DFT results

Q: What does r2SCAN meta-GGA give for Ni3(O2)4 (R-3, rhombohedral)?
A: The shear modulus is 82 GPa and the elastic modulus (E) is 207 GPa.